Compound, Symmetry, Case, Theory, Remark, Result
HN(CH3)2 on the Si-terminated C49-TiSi2(021) surface (a < c < b), -, -, rev-vdW-DF2, this method missed its lab check on binding energies, "harmonic ΔG_ads at 200 °C, 10 Pa 0.17 eV; harmonic ΔG_ads at 300 °C, 10 Pa 0.42 eV; harmonic ΔG_ads at 400 °C, 10 Pa 0.67 eV"
theta-CuAl2, -, Hf atom occupying a Cu lattice site (Hf_Cu), RPBE, not checked against measurements, "relaxation volume 20.5 Å³; dE_f/dε for biaxial strain in the (001) plane, tension positive -126 meV/%; slope of defect formation energy vs. axial tensile strain, uniaxial stress in the [100] direction -40 meV/%"
gas-phase dissociation Si(NMe2)2(OH)⁺ → Si(NMe2)2 + OH⁺, -, -, ωB97M-V//ωB97X-D3(BJ), not checked against measurements, E_diss at 0 K 11.01 eV
Si2N2O, Cmc21, "vacancy of Si next to interstitial H, charge -3, C1 symmetry, atom: the defect's H, with 1 O as neighbours", DFT (r2SCAN), -, length of the H...N contact with the closest acceptor toward which O-H is directed 1.92 angstrom; R(O···N) to the nearest acceptor faced by the O–H group 2.85 angstrom; angle at H between the donor O and the nearest acceptor (N) that the O-H group faces 154 degrees